Q: What does DFT-r2SCAN give for neutral Ag on the I site (Ag(I)) in rhombohedral Ba2AgO6I (No. 148) (40-atom supercell, referenced to the pure elements) (remark: doubtful)?
A: The defect formation energy is 4.53 eV.